monoclinic hafnium oxide, N_i, charge +2, spin 1/2, about C1 symmetry, nucleus: Hf with 7 O at 2.02 to 2.24 Å and 1 N at 2.59 Å, 2.59 Å from the atom with the most spin; PBEsol on HSE06 geometries (remark: the isotropic part lacks core polarization); isotropic hyperfine coupling constant of ¹⁷⁷Hf 15.7 MHz; axial part (A∥ − A_iso)/2 of the ¹⁷⁷Hf hyperfine tensor 1.00 MHz